- rhombohedral Na<sub>2</sub>LiRh<sub>3</sub>S<sub>6</sub> in R-3: r²SCAN formation energy -0.96 eV per atom